Calculated properties

Q: What does DFT-r2SCAN give for an O atom (neighbours Ga at 1.85 Å (which has 4 O), In at 2.09 Å (5 O), In at 2.23 Å (5 O); 2.83 Å from the defect) at an O vacancy (charge +2; the missing O was bonded to 3 In and 1 Ga; nearest metals In at 2.2 Å, Ga at 2.2 Å, In at 2.4 Å, In at 2.9 Å and Zn at 3.5 Å) in amorphous InGaZnO4 (remark: not checked against measurements; a learned potential made the glass; without the cell's charged background, about 0.2 eV higher per unit of positive charge; with the core hole its sign may differ)?
A: The initial-state O 1s binding energy relative to the average for oxygen in the defect-free film is 0.52 eV and the change in the atom's initial-state O 1s binding energy on introducing the defect is 0.31 eV.